According to r2SCAN+SOC, the (110) surface plane of Ti<sub>2</sub>NbSb in P4/mmm (9.7 Å film) has an average DOS within approximately ±0.2 eV of the Fermi level of 0.881 states/eV per atom.
At the DFT (PBEsol) level, the (101) surface plane of LaTiSb<sub>2</sub> in P4/nmm (11.9 Å film) shows an average DOS within approximately ±0.2 eV of the Fermi level of 1.039 states/eV per atom.
At the DFT (PBEsol) level, the (100) surface plane of AuCu<sub>2</sub>Zn in I4/mmm (5.6 Å film) shows an average DOS within approximately ±0.2 eV of the Fermi level of 0.314 states/eV per atom.
At the r2SCAN meta-GGA level, the (010) surface of Pd2NiTe2 in Ibam (22.5 Å film) shows an average DOS within approximately ±0.2 eV of the Fermi level of 0.540 states/eV per atom.
At the r2SCAN meta-GGA level, the (100) surface plane of AgAl<sub>8</sub> in I4/mmm (12.8 Å film) shows an average DOS within approximately ±0.2 eV of the Fermi level of 0.405 states/eV per atom.
According to r2SCAN+D3(BJ)-ATM, the (001) surface of RuIrCu in P4/nmm (10.8 Å film) has an average DOS within approximately ±0.2 eV of the Fermi level of 0.992 states/eV per atom.
At the DFT (PBEsol) level, the (110) surface plane of Rh<sub>4</sub>PtAl<sub>5</sub> in P4/mmm (4.2 Å film) shows an average DOS within approximately ±0.2 eV of the Fermi level of 0.539 states/eV per atom.
At the DFT (PBEsol) level, the (100) surface plane of Ta<sub>6</sub>WMo in I4/mmm (6.9 Å film) shows an average DOS within approximately ±0.2 eV of the Fermi level of 1.178 states/eV per atom.
According to r2SCAN meta-GGA, the (001) surface plane of PtBiS in P2<sub>1</sub>3 (12.6 Å film) has an average DOS within approximately ±0.2 eV of the Fermi level of 0.238 states/eV per atom.
According to r2SCAN meta-GGA, the (10-11) surface plane of RuCo<sub>6</sub> in R-3 (8.3 Å film) has an average DOS within approximately ±0.2 eV of the Fermi level of 0.816 states/eV per atom, a degree of spin polarisation around E<sub>F</sub> of -67.02 % and a largest on-site spin moment of 2.187 μB.
At the r2SCAN meta-GGA level, the (010) surface plane of WMoSiGe<sub>3</sub> in Cm (9.8 Å film) shows an average DOS within approximately ±0.2 eV of the Fermi level of 0.539 states/eV per atom.
According to HSEsol+SOC, TaNb<sub>2</sub>C<sub>2</sub> in R-3m has an average DOS within approximately ±0.2 eV of the Fermi level of 0.269 states/eV per atom.
According to optB88-vdW, the (11-20) surface plane of BaGeAs in P-6m2 (9.2 Å film) has an average DOS within approximately ±0.2 eV of the Fermi level of 0.372 states/eV per atom.
At the DFT (PBEsol) level, Ti<sub>5</sub>WMn<sub>4</sub> in P4/mmm shows an average DOS within approximately ±0.2 eV of the Fermi level of 1.174 states/eV per atom, a polycrystalline shear modulus in the Voigt-Reuss-Hill approximation of 51.70 GPa, a Young's modulus (Voigt–Reuss–Hill average) of 142.8 GPa, a single-crystal elastic constant C11 of 313.7 GPa, a single-crystal elastic constant C12 of 144.6 GPa and a single-crystal elastic constant C13 of 148.5 GPa.
According to DFT (PBEsol), the (110) surface plane of TaRuO<sub>4</sub> in I4<sub>1</sub>md (9.6 Å film) has an average DOS within approximately ±0.2 eV of the Fermi level of 0.408 states/eV per atom, a degree of spin polarisation around E<sub>F</sub> of -13.18 % and a largest on-site spin moment of 0.586 μB.
According to rVV10, a freestanding sheet of Cu<sub>2</sub>TiTe<sub>3</sub> in P2<sub>1</sub>/m (1 layer) has an average DOS within approximately ±0.2 eV of the Fermi level of 0.275 states/eV per atom.
At the DFT (PBEsol) level, the (001) surface of Ta8Nb3 in C2/m (10.9 Å film) shows an average DOS within approximately ±0.2 eV of the Fermi level of 1.247 states/eV per atom.
According to HSE06 hybrid DFT, the (11-20) surface plane of PtCuAl in P-3m1 (6.4 Å film) (remark: doubtful) has an average DOS within approximately ±0.2 eV of the Fermi level of 0.374 states/eV per atom.
According to r2SCAN meta-GGA, the (111) surface plane of NiCd<sub>3</sub> in Pm-3m (9.5 Å film) (remark: doubtful) has an average DOS within approximately ±0.2 eV of the Fermi level of 0.594 states/eV per atom.
At the r2SCAN meta-GGA level, a film, in (110) orientation, of HfPtPb (about 11 Å thick, with Sn for the outermost Pb) shows an average DOS within approximately ±0.2 eV of the Fermi level of 0.380 states/eV per atom.
At the BEEF-vdW level, a (010) film of Ce2Ru2Al (about 10 Å thick) shows an average DOS within approximately ±0.2 eV of the Fermi level of 3.071 states/eV per atom.
According to r2SCAN meta-GGA, the (100) surface plane of Ca<sub>6</sub>ZnAl in I4/mmm (13.2 Å film) (remark: doubtful) has an average DOS within approximately ±0.2 eV of the Fermi level of 0.890 states/eV per atom.
According to r2SCAN meta-GGA, the (100) surface plane of Hf<sub>2</sub>CuIn in I4/mmm (8.8 Å film) has an average DOS within approximately ±0.2 eV of the Fermi level of 0.811 states/eV per atom.
At the r2SCAN+rVV10 level, the (110) surface plane of Ni<sub>3</sub>InAl<sub>2</sub> in P4/mmm (8.3 Å film) shows an average DOS within approximately ±0.2 eV of the Fermi level of 0.458 states/eV per atom.
At the r2SCAN+D3(BJ) level, a freestanding sheet of TaSnSe<sub>4</sub> in C2/m (3 layers) shows an average DOS within approximately ±0.2 eV of the Fermi level of 0.401 states/eV per atom.
At the r2SCAN meta-GGA level, the (100) surface plane of TiTaSi in P4/nmm (10.7 Å film) shows an average DOS within approximately ±0.2 eV of the Fermi level of 0.758 states/eV per atom.
According to r2SCAN meta-GGA, a film, in (10-10) orientation, of Pd<sub>6</sub>Sn<sub>2</sub>Si (about 12 Å thick (on the ordered crystal's own axes), with Pt for the outermost Pd) has an average DOS within approximately ±0.2 eV of the Fermi level of 0.283 states/eV per atom.
At the TM level, a freestanding sheet of ZrVSe<sub>4</sub> in P2/m (1 layer) shows an average DOS within approximately ±0.2 eV of the Fermi level of 0.355 states/eV per atom, a degree of spin polarisation around E<sub>F</sub> of 72.83 % and a largest on-site spin moment of 1.298 μB.
According to DFT (PBEsol), the (100) surface plane of Y<sub>5</sub>CS<sub>5</sub> in C2/m (11.5 Å film) has an average DOS within approximately ±0.2 eV of the Fermi level of 0.202 states/eV per atom.
According to DFT (PBEsol), the (101) surface of Ti4SiBi2 in I4/mcm (6.6 Å film) has an average DOS within approximately ±0.2 eV of the Fermi level of 1.201 states/eV per atom.
At the r2SCAN meta-GGA level, the (110) surface plane of NbV<sub>4</sub>W<sub>5</sub> in P4/mmm (8.7 Å film) shows an average DOS within approximately ±0.2 eV of the Fermi level of 0.838 states/eV per atom.
At the r2SCAN meta-GGA level, RbO<sub>2</sub> in C2/c shows an average DOS within approximately ±0.2 eV of the Fermi level of 1.701 states/eV per atom.